{"compound": "rutile-type CoF2", "method": "rev-vdW-DF2", "remark": "not checked against measurements; open d shells are described poorly without a U", "Gibbs energy of formation, harmonic approximation, 200 °C, F2 pressure 1 bar, from solid Co [eV/atom]": -1.521, "Gibbs energy of formation, harmonic approximation, 300 °C, F2 pressure 1 bar, from solid Co [eV/atom]": -1.470, "Gibbs energy of formation, harmonic approximation, 400 °C, F2 pressure 1 bar, from solid Co [eV/atom]": -1.420}
{"compound": "bare Ru(0001)", "system": "(1-ethyl-1,4-cyclohexadiene)(ethylbenzene)ruthenium adsorbed on a full inhibitor layer of bis(dimethylamino)dimethylsilane (bound by SiMe2(NMe2)2 → SiC6H17N2* + ½ H2; 1.9 per nm²), 1.57 nm² cell, gas at 10 Pa", "method": "transition-state theory on r2SCAN+rVV10", "remark": "not checked against measurements; with estimated vibrations", "lg θeq for molecular adsorption at 250 °C, with no reactions considered": -8.6}
{"compound": "diamond cubic Si", "space_group": "Fd-3m", "system": "interstitial N, charge +1, no free-carrier scattering, 1e20 defects/cm³", "method": "PBEsol (partly with r2SCAN force constants) + T-matrix and Boltzmann transport", "remark": "the same calculation in r2SCAN missed its lab check on dopants that give free carriers; from a small supercell, whose images affect the defect strongly; rough, as an atom is too loosely held to be harmonic", "phonon heat conductivity at a temperature of 200 K [W m-1 K-1]": 78.6, "phonon heat conductivity at a temperature of 400 K [W m-1 K-1]": 44.8, "phonon heat conductivity at a temperature of 600 K [W m-1 K-1]": 32.1}
{"compound": "NHN adsorbed on Mo(111)", "method": "r2SCAN+rVV10//rev-vdW-DF2", "remark": "the same calculation in rev-vdW-DF2 missed its lab check", "reaction energy of formation from gaseous NH3 and gaseous H2 [eV]": 0.45}
{"compound": "a-Si3N4 with an areal density of 4.3 per nm² for NH2 and 4.3 per nm² for NH", "system": "reaction [C5H7O2]* + HfI4 → I* + [C5H7O2]HfI3 at a full inhibitor layer of acetylacetone (enol) (bound by Hacac + NH2* → C5H7O2* + NH3; 3.4 per nm²), less one molecule per cell,, supercell area 1.16 nm², p_gas = 10 Pa", "method": "transition-state theory on rev-vdW-DF2//r2SCAN+rVV10", "remark": "not checked against measurements; its edge-sharing tetrahedra may be unusually reactive; one patch of a glass that a learned potential made; the slab has a lower form; with estimated vibrations", "Arrhenius activation energy for reaction from the adsorbed state (250 °C) [eV]": 2.12, "log10 of the first-order rate constant for reaction of the adsorbed species, in s⁻¹, at 250 °C": -7.3, "log10 of the reverse rate constant in s⁻¹ at 250 °C": -5.0, "activation energy from the local Arrhenius slope for gaseous product desorption at 250 °C [eV]": 0.70, "log10(k_des/s⁻¹) of the gaseous product at 250 °C": 12.9, "log10 of the reactive sticking coefficient at 250 °C": -12.1}
{"compound": "slab model of the antipolar orthorhombic Pbca HfO2 (100) surface (free-standing, 6 cation layers)", "system": "4 adsorbed H2O per face per 26 Å² surface unit cell, indices based on a 10.0 × 5.2 × 5.0 Å unit cell", "method": "LDA on r2SCAN+rVV10 geometries", "remark": "not checked against measurements", "E_form from bulk monoclinic P21/c and free molecular H2O at 0 K [meV per cation]": -466.9, "energy of the parent bulk crystal relative to the bulk monoclinic (P21/c) phase [meV per cation]": 28.9}
{"compound": "the gas-phase dissociative ionization e⁻ + PtCl(CO)2 → PtCl(CO) + CO⁺ + 2 e⁻", "method": "CCSD(T)//ωB97X-D3(BJ)", "remark": "not checked against measurements", "thermochemical threshold at 0 K [eV]": 14.96}
{"compound": "α-cristobalite SiO2(101) with 4.9 NH2 per nm²", "system": "band of the symmetric N-H stretch of weakly hydrogen-bonded NH2 bonded to Si (the higher in wavenumber of 2 such; 2 modes per cell) at the reacting site before the step N-H* + Hf(NEtMe)4 → N-Hf(NEtMe)3* + HNEtMe, 1.6 nm² cell", "method": "GGA-PBEsol", "remark": "such values missed their lab check in r2SCAN+rVV10; one of several forms of this termination", "mean harmonic wavenumber weighted by IR intensity [cm^-1]": 3284}
{"compound": "a-In–Ga–Zn–O with cation ratio In:Ga:Zn = 1:1:2", "system": "O atom (bonded to 2 In and 2 Zn at 1.96 to 2.15 Å), quenched structure 6, no defects", "method": "r2SCAN with semicore states", "remark": "such values missed their lab check; a learned potential made the glass", "¹⁷O quadrupole coupling C_Q (eQV_zz/h) [MHz]": -1.40}
{"compound": "Ir", "space_group": "Fm-3m", "system": "free-standing 0.68 nm thick (110) film, 5 atomic layers, with 9.5 N atoms/nm² adsorbed in an ordered layer on the top face, 300 K, current along [1-10]", "method": "RPBE on rescaled r2SCAN geometries", "remark": "not checked against measurements", "ballistic conductance normalised to width [G₀/nm]": 11.1, "ballistic conductance per unit area [×10¹⁵ S/m²]": 1.25, "ratio of ballistic conductance per cross-sectional area to that of the bulk": 0.626, "bulk-normalized conductivity (CRTA, same τ as bulk)": 0.419}
{"compound": "the gas-phase reaction Al(CH3CH(CH3)O)(C2H5)2 → Al(C2H5)2(CH3) + CH3CHO", "method": "ωB97M(2)//PBE0-D3(BJ)", "remark": "the same calculation in ωB97M-V missed its lab check on main-group barriers; the saddle lies below the separated products", "ΔH‡(298 K), single step [kJ mol⁻¹]": 162.5}
{"compound": "non-crystalline HfO2 layer over a non-crystalline Al2O3 underlayer", "system": "Al atom (bonded to 3 O at 1.83 to 1.87 Å and 1 Hf at 3.09 Å; 1.5 Å from the defect's centre; 1.1 Å into the amorphous Al2O3 from the interface) at an O vacancy (charge -2; 0.5 Å into the amorphous Al2O3 from the interface) in a stack", "method": "PBEsol ΔSCF on HSE06 geometries", "remark": "atoms' shifts narrowly missed their lab check; one small model of the interface; the frozen core made Al's shifts 12% off in test molecules", "EB − ⟨EB⟩ for Al 2p (average taken inside the amorphous Al2O3 without the defect) [eV]": -1.42, "initial-state component of the Al 2p binding-energy shift, referenced to the average peak position inside the pristine a-Al2O3 [eV]": -0.54, "core-hole screening part of the aluminum 2p XPS peak shift from the mean position inside the defect-free amorphous Al2O3 layer [eV]": -0.88}